We ran GGA-PBE on CoTi [Pm-3m, No. 221] (on the lattice of CoGa) and found that its mean distance to the nearest neighbour is 2.497 Å and its mean distance from the Ti site to its 8 nearest neighbours is 2.497 Å.

When Mg3CdZn2O6 [P3m1, No. 156] (+2% biaxial strain in the (0001) plane, other dimensions held) is calculated with SevenNet-l3i5 (machine-learned potential), the energy relative to the unstrained cell is 8.048 meV/atom and the mean in-plane stress, positive in tension is 4.742 GPa.